Calculated properties

Q: What does DD-PBE0 on HSE06 geometries give for Al on Hf's site next to Ta on Hf's site in HfO2 (space group Pca21) (charge -1, spin 1/2, about C1 symmetry, nucleus: Hf with 7 O at 2.02 to 2.28 Å, 3.42 Å from the atom with the most spin) (remark: the electron may be partly the host's own)?
A: The net spin within the atom's Voronoi cell is 0.007 electrons.

Q: What does r2SCAN on HSE06 geometries give for the complex formed by a C vacancy and vanadium incorporated on the Si sublattice in 4H-SiC (4H polytype, charge -2, spin 1/2, on the hexagonal site of C and the quasi-cubic site of Si, about Cs symmetry, nucleus: Si with 4 C at 1.85 to 1.90 Å, 2.99 Å from the atom with the most spin, mean of 2 alike)?
A: The net spin within the atom's Voronoi cell is 0.006 electrons.